BaIn2O4 [P21/m], Ni on In's site, site 2e at 0.84 0.25 0.89, in the growth that favours it most by r2SCAN with HSE06 band edges => formation energy with Fermi level in mid gap 0.56 eV
monoclinic InLaGeS4 [P2_1], substitutional Sn on the In site, at the chemical potential limit most favorable to the defect by r2SCAN+rVV10 with HSE06 band edges => formation energy with Fermi level in mid gap 0.03 eV
CaSnO3 [Pnma], Li on Ca's site, in the growth that favours it most by r2SCAN with HSE06 band edges => formation energy with Fermi level in mid gap 1.11 eV
ScInS3 [Cmc21], N on S's site, site 4a at 0 0.39 0.68, in the growth that favours it most by r2SCAN+rVV10 with HSE06 band edges (remark: further charges may be stable) => formation energy with Fermi level in mid gap 1.58 eV
monoclinic BaO2 [C2/c], substitutional N on the O site, assuming phase equilibrium with the bulk decomposition products by r2SCAN with HSE06 band edges => formation energy with Fermi level in mid gap 2.11 eV
stannite Cu2ZnSiTe4 [I-42m], Li on Zn's site, in the growth that favours it most by r2SCAN+rVV10 with HSE06 band edges => formation energy with Fermi level in mid gap -0.05 eV
Mg2GeSiN4 [Pmn21], C on N's site, site 4b at 0.24 0.81 0.09, in the growth that favours it most by r2SCAN with HSE06 band edges (remark: further charges may be stable) => formation energy with Fermi level in mid gap 2.66 eV
wolframite-type WMgO4, O self-interstitial, at the chemical potential limit most favorable to the defect by r2SCAN with HSE06 band edges => formation energy with Fermi level in mid gap 3.29 eV